{"compound": "LiF(100)", "system": "ligand transfer F* + B(NMe2)3 → NMe2* + BF(NMe2)2, which hands NMe2 to a top Li atom (originally bonded to 5 F), 1.18 nm² cell", "method": "r2SCAN+rVV10", "remark": "the saddle may be that of another motion", "Bader charge of the reacting Li atom in the activated complex [e]": 0.91, "Bader charge of the reacting F atom in the activated complex [e]": -0.91, "Bader charge of the reacting B atom in the activated complex [e]": 2.32, "Bader charge of the reacting N atom in the activated complex [e]": -1.23}